Computed values

Compound & Space group & Case & Method & Remark & E$_{surf}$ [J m-2] \\
\hline
V$_{4}$W$_{5}$ (010) & C2/m, no. 12 & slab thickness = 6.5 Å & r²SCAN+SOC & doubtful: it includes the strain energy of another functional's geometry & 3.3 \\
FeB-type LaSi (001) & Pnma, no. 62 & slab thickness = 12.0 Å & PET-MAD-S 1.6 (machine-learned potential) & - & 1.2 \\
CrTiZrN$_{3}$ (110) & I4mm, no. 107 & slab thickness = 8.7 Å & GGA-PBEsol & - & 1.3 \\
Ti$_{8}$Ta$_{6}$Al (10-11) & R-3, no. 148 & slab thickness = 11.8 Å & HISS & doubtful: it includes the strain energy of another functional's geometry & 2.5 \\
Ga$_{2}$Te$_{5}$ (101) & I4/m, no. 87 & slab thickness = 15.4 Å & rSCAN & doubtful: it includes the strain energy of another functional's geometry & 0.3 \\
FeBi2HfO6 & P21/c & (010) surface, 9.0 Å film & r²SCAN+rVV10 & doubtful: it includes the strain energy of another functional's geometry & 1.0 \\
HfNb$_{6}$Mo$_{2}$ (001) & C2/m, no. 12 & slab thickness = 9.3 Å & HISS & doubtful: it includes the strain energy of another functional's geometry & 2.5 \\
BaZrO$_{3}$ (10-10) & R-3c, no. 167 & slab thickness = 5.1 Å & HSE & - & 1.2 \\
BiInS$_{3}$ (001) & Pnma, no. 62 & slab thickness = 6.5 Å & GGA-PBEsol & - & 0.1 \\
Ti$_{8}$Ir$_{2}$Ga (100) & C2/m, no. 12 & slab thickness = 11.3 Å & r²SCAN & - & 2.4 \\
NbGa (001) & I4$_{1}$/amd, no. 141 & slab thickness = 4.9 Å & LDA & doubtful: it includes the strain energy of another functional's geometry & 1.9 \\
Ca$_{4}$PbTe$_{5}$ (001) & I4/mmm, no. 139 & slab thickness = 15.8 Å & HSE & - & 0.3 \\
Ag$_{2}$GaBS$_{4}$ (100) & I-4, no. 82 & slab thickness = 11.0 Å & r²SCAN & - & 0.7 \\
CsCaSbBr$_{6}$ (11-20) & P312, no. 149 & slab thickness = 3.7 Å & optB88-vdW & doubtful: it includes the strain energy of another functional's geometry & 0.2 \\
CoNi$_{2}$Te$_{2}$ (110) & Ibam, no. 72 & slab thickness = 10.3 Å & r²SCAN & - & 1.0 \\
HfTiN$_{2}$ (11-20) & P6$_{3}$/mmc, no. 194 & slab thickness = 4.6 Å & r²SCAN & - & 2.8 \\